First-principles data

| Formula | Symmetry | System | Theory | Remark | γ_surf [J m-2] |
|---|---|---|---|---|---|
| Ni5Ga4Al | P4/mmm | (110) surface, 8.2 Å film | hybrid DFT (HSE06) | doubtful: it includes the strain energy of another functional's geometry | 1.35 |
| Cu₂Ni₅Ti | I4/mmm | (100) facet, film 9.0 angstroms in thickness | EAM (force field) | - | 1.71 |
| AsPRh | P2₁/c | (110) facet, film 8.0 angstroms in thickness | PET-OMAD-S (machine-learned potential) | - | 1.63 |
| Cl₃FRb₂V | Immm | (100) facet, film 6.3 angstroms in thickness | r2SCAN+D3(BJ)-ATM | not the ground state | 0.43 |
| YZn₃ | Pnma | (001) facet, film 5.0 angstroms in thickness | BEEF-vdW | doubtful: it includes the strain energy of another functional's geometry | 1.21 |
| MoN₆Sc₅ | C2/m | (010) facet, film 9.3 angstroms in thickness | rev-vdW-DF2 | doubtful: it includes the strain energy of another functional's geometry | 2.81 |
| AgCu4 | I4/mmm | (110) surface, 3.8 Å film | DFT (PBEsol) | - | 1.57 |
| ScCu2Si | Cmcm | (001) surface, 6.3 Å film | BEEF-vdW | doubtful: it includes the strain energy of another functional's geometry | 1.64 |
| Bi₂CaIn₂Sn | Pmc2₁ | (110) facet, film 8.5 angstroms in thickness | DFT (PBEsol) | - | 0.44 |
| Nb₂Te₃ | P2₁/m | (110) facet, film 9.5 angstroms in thickness | DFT (r2SCAN) | - | 0.82 |
| HfNi₂Ti | P2₁/m | (100) facet, film 14.2 angstroms in thickness | DFT (r2SCAN) | - | 1.82 |
| Ba₂HfOS₃ | Immm | (010) facet, film 5.0 angstroms in thickness | TM | doubtful: it includes the strain energy of another functional's geometry | 0.64 |
| CaGa₂Pt₂ | I4/mmm | (100) facet, film 4.1 angstroms in thickness | PET-OMat-S (machine-learned potential) | - | 0.91 |
| CaPZn | C2/m | (001) facet, film 12.5 angstroms in thickness | DFT (PBEsol) | - | 0.54 |
| rock-salt SrS | Fm-3m | (110) surface, 6.3 Å film | MACE-MPA-0 (machine-learned potential) | - | 0.86 |
| GaNbZn | P4/nmm | (100) facet, film 7.3 angstroms in thickness | DFT (r2SCAN) | - | 2.04 |
| CSc₄Sn₂ | I4/mmm | (001) facet, film 14.8 angstroms in thickness | PET-MAD-S 1.6 (machine-learned potential) | - | 0.78 |
| Ni2CuAl4 | Amm2 | (010) surface, 5.5 Å film | r2SCAN+rVV10 | doubtful: it includes the strain energy of another functional's geometry | 2.03 |
| Al₄GaN₅ | Immm | (001) facet, film 7.2 angstroms in thickness | DFT (r2SCAN) | - | 3.49 |
| W5Ag3 | Immm | (100) surface, 8.3 Å film | MS1 | doubtful: it includes the strain energy of another functional's geometry | 2.64 |
| BaGa₄ | I4/mmm | (100) facet, film 6.8 angstroms in thickness | hybrid DFT (HSE06) | doubtful: it includes the strain energy of another functional's geometry | 0.75 |
| AlCuRhSc | F4̄3m | (110) facet, film 13.1 angstroms in thickness | SG4 | doubtful: it includes the strain energy of another functional's geometry | 1.60 |
| Ga₃NP₂ | Imm2 | (010) facet, film 10.9 angstroms in thickness | PET-OMAD-S (machine-learned potential) | - | 0.87 |
| Sc6BiO12 | R-3 | (10-11) surface, 11.9 Å film | DFT (r2SCAN) | - | 1.40 |
| Rh | R-3m | (0001) surface, 13.1 Å film | r2SCAN+SOC | - | 2.14 |
| RbS₂Sb | P1̄ | (001) facet, film 11.5 angstroms in thickness | vdW-DF-cx | doubtful: it includes the strain energy of another functional's geometry | 0.29 |
| In4AlP2Sb3 | C2 | (100) surface, 9.7 Å film | PBEsol+D3 | doubtful: it includes the strain energy of another functional's geometry | 0.82 |
| Co₂La₄Mg₃ | P2/m | (110) facet, film 13.2 angstroms in thickness | HSE03 | doubtful: it includes the strain energy of another functional's geometry | 0.81 |
| Mo₃Ta₄ | C2/m | (100) facet, film 10.1 angstroms in thickness | WC | doubtful: it includes the strain energy of another functional's geometry | 3.28 |
| Bi₄Ni | P4/nbm | (100) facet, film 13.0 angstroms in thickness | DFT (PBEsol) | - | 0.49 |
| Pd₃RhSc₄ | P4/mmm | (110) facet, film 9.1 angstroms in thickness | DFT (r2SCAN) | - | 1.34 |
| perite BiClO₂Pb | - | (110) facet, film 5.1 angstroms in thickness | PET-MAD-S 1.6+D3(BJ) (machine-learned potential) | - | 0.53 |